DFT results

Calculations on F_O–Sc_Hf in ferroelectric orthorhombic HfO2 (charge -1, spin 1/2, on the O site with 3 Hf at a mean 2.10 Å, about C1 symmetry, nucleus: O with 4 Hf at 2.11 to 2.25 Å, 2.25 Å from the atom with the most spin) with r2SCAN on HSE06 geometries (remark: this charge is never the stable one; the electron may be partly the host's own) yield a quadrupole coupling eQVzz/h of ¹⁷O of 1.11 MHz and a net spin on the atom (in its Voronoi cell) of 0.089 electrons.